Q: What does B3LYP-D4/C-PCM with no outer waters give for the aqueous species La(C3H2O4)(H2O)8⁺ (capped square antiprismatic, singlet, ligand bound by 1 carboxyl O; ligand, in any protonation state: malonate)?
A: The lanthanum–carboxyl oxygen bond length is 2.571 Å, the r_min(La–O_water) is 2.639 Å and the maximum La–O distance to coordinated water is 2.682 Å.